Computed values

formula  system  theory  remark  result
amorphous gallium zinc oxide with an atomic Ga:Zn ratio of 1:5  Zn atom (bonded to 4 O; 3.24 Å from the defect) at an O vacancy holding one H (charge -1; as H on metal; the missing O was bonded to 1 Ga and 3 Zn; nearest metals Ga at 1.7 Å, Zn at 1.8 Å, Zn at 2.3 Å, Zn at 2.6 Å and Zn at 3.1 Å)  LAK on r2SCAN geometries  such values missed their lab check; a learned potential made the glass; it may ionize in a larger cell; metals trap two of the electrons, and in HSE06 such forms are almost never as stable as charge +1  QCC C_Q for Zn-67 19.1 MHz
amorphous InGaZnO_x (In/Ga/Zn molar ratio 5/1/6)  Zn atom (bonded to 3 O and 1 H; to 4 O without the defect; 1.73 Å from the defect) at an O vacancy holding one H (charge -1; as H on metal; the missing O was bonded to 4 Zn; nearest metals Zn at 1.8 Å, Zn at 1.9 Å, Zn at 2.1 Å, Zn at 2.1 Å and Ga at 3.5 Å)  LAK on r2SCAN geometries  such values missed their lab check; a learned potential made the glass; it may ionize in a larger cell; metals trap two of the electrons, and in HSE06 such forms are almost never as stable as charge +1  QCC C_Q for Zn-67 -18.3 MHz
amorphous InGaZnO_x (In/Ga/Zn molar ratio 1/3/6)  Zn atom (bonded to 4 O; 3.11 Å from the defect) at an O vacancy holding one H (charge -1; as H on metal; the missing O was bonded to 3 In and 1 Zn; nearest metals In at 2.1 Å, Zn at 2.3 Å, In at 2.4 Å, In at 2.4 Å and In at 3.1 Å)  LAK on r2SCAN geometries  such values missed their lab check; a learned potential made the glass; it may ionize in a larger cell; metals trap two of the electrons, and in HSE06 such forms are almost never as stable as charge +1  QCC C_Q for Zn-67 23.5 MHz
amorphous indium zinc oxide with an atomic In:Zn ratio of 1:2  Zn atom (bonded to 5 O at 1.95 to 2.45 Å), no defects, quench #6  r2SCAN meta-GGA  such values missed their lab check; a learned potential made the glass  QCC C_Q for Zn-67 -22.3 MHz; quadrupolar asymmetry parameter ηQ 0.28
amorphous indium zinc oxide with an atomic In:Zn ratio of 1:5  Zn atom (bonded to 5 O; 3.46 Å from the defect) at interstitial H (charge -1; as H on metal; nearest metals Zn at 1.7 Å, Zn at 1.7 Å, Zn at 1.7 Å, Zn at 3.3 Å and Zn at 3.4 Å)  r2SCAN meta-GGA  such values missed their lab check; a learned potential made the glass; usually not the lowest form at this charge  QCC C_Q for Zn-67 -13.0 MHz; quadrupolar asymmetry parameter ηQ 0.79
amorphous gallium zinc oxide with an atomic Ga:Zn ratio of 1:1  Zn atom (bonded to 4 O at 1.94 to 2.02 Å) (the higher in coupling of 2 such), no defects, quench #5  r2SCAN meta-GGA  such values missed their lab check; a learned potential made the glass  QCC C_Q for Zn-67 23.9 MHz; quadrupolar asymmetry parameter ηQ 0.36
amorphous gallium zinc oxide with an atomic Ga:Zn ratio of 2:1  Zn atom (bonded to 4 O; 3.88 Å from the defect) at an O vacancy holding one H (charge -1; as H on metal; the missing O was bonded to 3 Ga; nearest metals Ga at 1.2 Å, Ga at 1.8 Å, Ga at 2.8 Å, Ga at 2.9 Å and Zn at 3.5 Å)  LAK on r2SCAN geometries  such values missed their lab check; a learned potential made the glass; metals trap two of the electrons  QCC C_Q for Zn-67 -19.0 MHz
amorphous InGaZnO_x (In/Ga/Zn molar ratio 2/1/3)  Zn atom (bonded to 4 O; 2.27 Å from the defect) at interstitial H (charge +1; as a hydroxyl; nearest metals Zn at 2.3 Å, Zn at 2.5 Å, Zn at 2.5 Å, Zn at 2.6 Å and Ga at 2.8 Å)  LAK on r2SCAN geometries  such values missed their lab check; a learned potential made the glass; the sign means little, as η is near 1  QCC C_Q for Zn-67 26.1 MHz
amorphous gallium zinc oxide with an atomic Ga:Zn ratio of 1:2  Zn atom (bonded to 4 O; 2.57 Å from the defect) at interstitial H (charge -1; as a hydroxyl; nearest metals Zn at 2.3 Å, Zn at 2.4 Å, Zn at 2.6 Å, Zn at 2.7 Å and Ga at 3.0 Å)  r2SCAN meta-GGA  such values missed their lab check; a learned potential made the glass; metals trap two of the electrons, and in HSE06 such forms are almost never as stable as charge +1; includes a lasting rearrangement of the glass; the sign means little, as η is near 1  QCC C_Q for Zn-67 -30.1 MHz; quadrupolar asymmetry parameter ηQ 0.99